Q: What does r2SCAN give for a (111) slab of Sr2Ir2In in C2/c?
A: The E_vac − E_F is 2.53 eV.

Task: estimate the r2SCAN result for a (102) slab of anti-ThCr2Si2-type La2BiO2.
Answer: E_vac − E_F 3.07 eV

Task: estimate the r2SCAN result for a (102) slab of Sc2IrGa in P4/mmm.
Answer: E_vac − E_F 3.78 eV

Q: What does r2SCAN give for a (150) slab of Pr2InN in Cmcm?
A: The E_vac − E_F is 2.95 eV.

Task: estimate the r2SCAN result for a (111) slab of Tc7Ni9 in I4/mmm.
Answer: E_vac − E_F 5.11 eV

Task: estimate the r2SCAN+rVV10 result for a (213) slab of ZrRhCu2 in I4/mmm.
Answer: E_vac − E_F 3.99 eV

Task: estimate the r2SCAN result for a (221) slab of IrIn in Pm-3m.
Answer: E_vac − E_F 4.69 eV

Task: estimate the r2SCAN result for a (109) slab of Mn2Fe3Al4 in I4/mmm.
Answer: E_vac − E_F 4.58 eV